First-principles data

wz-AlN:Ga,Y with 12.5% Ga and 12.5% Y as percentages of all cation sites, fully relaxed, one Al36Ga6Y6N48 SQS, uniform switching through the layered hexagonal (P6_3/mmc) structure
functional: r2SCAN meta-GGA
spontaneous polarization Ps (half the switched charge along c): 124.8 μC/cm2

wurtzite Al0.75Sc0.25N with O on 6.25% of the anion sites and compensating vacancies on 2.08% of the cation sites, (0001) film at -2% biaxial strain, one quasi-random Al35Sc12N45O3 cell, uniform polarization reversal through the layered hexagonal structure
functional: r2SCAN+rVV10
spontaneous polarization Ps (half the switched charge along c): 123.7 μC/cm2
mean displacement of the anion sublattice relative to the cation sublattice: 1.183 Å
path-averaged Z* per anion: -2.87 e

wurtzite-structure AlN with 8.33% of its cation sites occupied by Y, Al44Y4N48 SQS (one configuration), (0001) film strained biaxially by -1%, homogeneous +P to -P or reverse switching through the layered hexagonal structure
functional: DFT (PBEsol)
spontaneous polarization Ps (half the switched charge along c): 131.0 μC/cm2

wurtzite Zn0.67Mg0.33O with lanthanum substituted on 8.33% of cation sites and a compensating cation-vacancy concentration of 4.17% of cation sites, fully relaxed, one Zn26Mg16La4O48 SQS, uniform switching through the layered hexagonal (P6_3/mmc) structure
functional: DFT-LDA
remark: not checked against measurements; includes an atom's hop to another site
spontaneous polarization Ps (half the switched charge along c): 83.1 μC/cm2

wurtzite ZnO with yttrium substituted on 8.33% of cation sites and a compensating cation-vacancy concentration of 4.17% of cation sites, fully relaxed, one Zn42Y4O48 SQS, uniform switching through the layered hexagonal (P6_3/mmc) structure
functional: r2SCAN meta-GGA
spontaneous polarization Ps (half the switched charge along c): 84.8 μC/cm2

wurtzite AlN with Ga on 8.33% of the cation sites and Y on 8.33% of the cation sites, stress-free, one quasi-random Al40Ga4Y4N48 cell, uniform polarization reversal through the layered hexagonal structure
functional: DFT-LDA
spontaneous polarization Ps (half the switched charge along c): 129.2 μC/cm2